Computed values

At the r²SCAN+rVV10 with HSE06 band edges level, the cobalt disilicide (110)/1L-ZrSe$_3$ junction (remark: the sheet didn't stay whole; this method failed a lab check: a barrier's change between two contacts, against spectra) shows a Schottky barrier height for electrons of 0.0770 eV and a Schottky barrier height for holes of 1.15 eV.
At the r²SCAN+rVV10 with HSE06 band edges level, a film of PtIn$_2$(111) [Fm$\bar{3}$m] on beryllium oxide (10$\bar{1}$0) [P6$_3$mc] (remark: this method failed a lab check: a barrier's change between two metals on one substrate) shows a Schottky barrier height for electrons of 4.87 eV and a Schottky barrier height for holes of 4.72 eV.
According to r²SCAN+rVV10 with HSE06 band edges, a film of copper(001) on rutile-structured silica(110) has a Schottky barrier height for electrons of 3.42 eV. When Cu on SiO2 (amorphous) is measured, the Schottky barrier for electrons is 3.8 eV (film, metal Fermi level to oxide conduction band edge).
According to r²SCAN+rVV10 with HSE06 band edges, a film of platinum(111) [Fm$\bar{3}$m] on silver gallium telluride (101) [I$\bar{4}$2d] (remark: this method failed a lab check: a barrier's change between two metals on one substrate) has a Schottky barrier height for electrons of 0.692 eV and a Schottky barrier height for holes of 0.366 eV.
According to r²SCAN+rVV10 with HSE06 band edges, a film of molybdenum disilicide (001) [I4/mmm] on indium disilicate (010) [C2/m] (remark: this method failed a lab check: a barrier's change between two metals on one substrate) has a Schottky barrier height for electrons of 0.422 eV and a Schottky barrier height for holes of 4.36 eV.
At the r²SCAN+rVV10 with HSE06 band edges level, Pm-3m TmIn3(100) on P21/c HfO2(11-1) (remark: this method failed a lab check: a barrier's change between two metals on one substrate; 4f levels left out) shows a Schottky barrier height for electrons of 1.35 eV and a Schottky barrier height for holes of 4.32 eV.
At the r²SCAN+rVV10 with HSE06 band edges level, P6/mmm YSi2(10-10) on Fm-3m BaO(100) (remark: this method failed a lab check: a barrier's change between two metals on one substrate) shows a Schottky barrier height for electrons of 0.0235 eV and a Schottky barrier height for holes of 3.20 eV.
At the r²SCAN+rVV10 with HSE06 band edges level, the vanadium diselenide/1L-GeSe junction (remark: this method failed a lab check: a barrier's change between two contacts, against spectra) shows a Schottky barrier height for electrons of 1.68 eV and a Schottky barrier height for holes of 0.189 eV.
At the r²SCAN+rVV10 with HSE06 band edges level, a film of platinum(110) [Fm$\bar{3}$m] on strontium titanate (110) [Pm$\bar{3}$m], lattice match 2 (remark: this method failed a lab check: a barrier's change between two metals on one substrate) shows a Schottky barrier height for electrons of 0.868 eV and a Schottky barrier height for holes of 2.47 eV. As measured, Pt on SrTiO3 has a Schottky barrier for electrons of 0.1 eV (n-type, in hydrogen atmosphere).
According to r²SCAN with HSE06 band edges, hafnium/silicon(100) has a Schottky barrier height for electrons of 0.117 eV and a Schottky barrier height for holes of 1.00 eV. Experimentally, Hf on Si has a Schottky barrier for electrons of 0.58 eV (300 K, n-type) and a Schottky barrier for holes of 0.63 eV (p-type).
According to r²SCAN+rVV10 with HSE06 band edges, a film of SrHg(100) [Pm$\bar{3}$m] on sodium chloride (100) [Fm$\bar{3}$m] (remark: this method failed a lab check: a barrier's change between two metals on one substrate) has a Schottky barrier height for electrons of 0.714 eV and a Schottky barrier height for holes of 5.97 eV.
At the r²SCAN+rVV10 with HSE06 band edges level, a film of zirconium diboride (10$\bar{1}$1) [P6/mmm] on TaRuSb(110) [F$\bar{4}$3m] (remark: this method failed a lab check: a barrier's change between two metals on one substrate) shows a Schottky barrier height for electrons of 0.749 eV and a Schottky barrier height for holes of 0.498 eV.